First-principles data

Within G0W0@ωB97X-D3(BJ)//ωB97X-D3(BJ), gaseous AlMe2(iPr) (name: isopropyldimethylaluminium) (remark: not checked against measurements) is found to have an IE of occupied level 14, numbered from the top with degenerate levels merged of 24.4 eV.
Within G0W0@ωB97X-D3(BJ)//ωB97X-D3(BJ), gaseous ZnCl(acac) (name: (acetylacetonato)chlorozinc) (remark: not checked against measurements) is found to have an IE of occupied level 14, numbered from the top with degenerate levels merged of 15.8 eV, an IE of occupied level 15, numbered from the top with degenerate levels merged of 16.1 eV, an IE of occupied level 16, numbered from the top with degenerate levels merged of 16.6 eV, an IE of occupied level 17, numbered from the top with degenerate levels merged of 17.0 eV, an IE of occupied level 18, numbered from the top with degenerate levels merged of 17.4 eV and an IE of occupied level 19, numbered from the top with degenerate levels merged of 17.4 eV.
gaseous SiMe3(NEtMe) (name: (ethylmethylamino)trimethylsilane) was studied in G0W0@ωB97X-D3(BJ)//ωB97X-D3(BJ) (remark: not checked against measurements), where its IE of occupied level 14, numbered from the top with degenerate levels merged equals 21.6 eV, its IE of occupied level 15, numbered from the top with degenerate levels merged equals 21.9 eV, its IE of occupied level 16, numbered from the top with degenerate levels merged equals 22.9 eV, its IE of occupied level 17, numbered from the top with degenerate levels merged equals 23.9 eV and its IE of occupied level 18, numbered from the top with degenerate levels merged equals 27.5 eV.
gaseous SnCl(NMe2) (name: chloro(dimethylamido)tin) was studied in G0W0@ωB97X-D3(BJ)//ωB97X-D3(BJ) (remark: not checked against measurements), where its IE of occupied level 14, numbered from the top with degenerate levels merged equals 27.6 eV.
Within G0W0@ωB97X-D3(BJ)//ωB97X-D3(BJ), gaseous GaCl3(NHMe2) (name: trichloro(dimethylamine)gallium) (remark: not checked against measurements) is found to have an IE of occupied level 14, numbered from the top with degenerate levels merged of 24.1 eV, an IE of occupied level 15, numbered from the top with degenerate levels merged of 24.3 eV, an IE of occupied level 16, numbered from the top with degenerate levels merged of 24.7 eV, an IE of occupied level 17, numbered from the top with degenerate levels merged of 27.0 eV, an IE of occupied level 18, numbered from the top with degenerate levels merged of 27.1 eV and an IE of occupied level 19, numbered from the top with degenerate levels merged of 30.5 eV.
gaseous Zn(NMe2)2 (name: bis(dimethylamido)zinc) was studied in G0W0@ωB97X-D3(BJ)//ωB97X-D3(BJ) (remark: not checked against measurements), where its IE of occupied level 14, numbered from the top with degenerate levels merged equals 20.2 eV, its IE of occupied level 15, numbered from the top with degenerate levels merged equals 22.6 eV and its IE of occupied level 16, numbered from the top with degenerate levels merged equals 27.0 eV.
gaseous InH3(py) (name: trihydrido(pyridine)indium) was studied in G0W0@ωB97X-D3(BJ)//ωB97X-D3(BJ) (remark: not checked against measurements), where its IE of occupied level 14, numbered from the top with degenerate levels merged equals 23.1 eV, its IE of occupied level 15, numbered from the top with degenerate levels merged equals 25.1 eV, its IE of occupied level 16, numbered from the top with degenerate levels merged equals 26.1 eV and its IE of occupied level 17, numbered from the top with degenerate levels merged equals 30.1 eV.
gaseous AlCl2(OtBu) (name: (tert-butoxo)dichloroaluminium) was studied in G0W0@ωB97X-D3(BJ)//ωB97X-D3(BJ) (remark: not checked against measurements), where its IE of occupied level 14, numbered from the top with degenerate levels merged equals 19.1 eV, its IE of occupied level 15, numbered from the top with degenerate levels merged equals 22.7 eV, its IE of occupied level 16, numbered from the top with degenerate levels merged equals 25.2 eV, its IE of occupied level 17, numbered from the top with degenerate levels merged equals 25.2 eV and its IE of occupied level 18, numbered from the top with degenerate levels merged equals 30.8 eV.
gaseous ZnEt2(PMe3) (name: diethyl(trimethylphosphine)zinc) was studied in G0W0@ωB97X-D3(BJ)//ωB97X-D3(BJ) (remark: not checked against measurements), where its IE of occupied level 14, numbered from the top with degenerate levels merged equals 15.2 eV, its IE of occupied level 15, numbered from the top with degenerate levels merged equals 15.2 eV, its IE of occupied level 16, numbered from the top with degenerate levels merged equals 15.3 eV, its IE of occupied level 17, numbered from the top with degenerate levels merged equals 15.3 eV, its IE of occupied level 18, numbered from the top with degenerate levels merged equals 15.8 eV and its IE of occupied level 19, numbered from the top with degenerate levels merged equals 18.2 eV.
gaseous SnMe3(NEt2) (name: (diethylamido)trimethyltin) was studied in G0W0@ωB97X-D3(BJ)//ωB97X-D3(BJ) (remark: not checked against measurements), where its IE of occupied level 14, numbered from the top with degenerate levels merged equals 18.9 eV, its IE of occupied level 15, numbered from the top with degenerate levels merged equals 20.3 eV, its IE of occupied level 16, numbered from the top with degenerate levels merged equals 21.8 eV, its IE of occupied level 17, numbered from the top with degenerate levels merged equals 22.4 eV, its IE of occupied level 18, numbered from the top with degenerate levels merged equals 22.6 eV and its IE of occupied level 19, numbered from the top with degenerate levels merged equals 24.1 eV.
gaseous TeMe(OSiMe3) (name: methyl(trimethylsiloxo)tellurium) was studied in G0W0@ωB97X-D3(BJ)//ωB97X-D3(BJ) (remark: not checked against measurements), where its IE of occupied level 14, numbered from the top with degenerate levels merged equals 23.0 eV and its IE of occupied level 15, numbered from the top with degenerate levels merged equals 29.5 eV.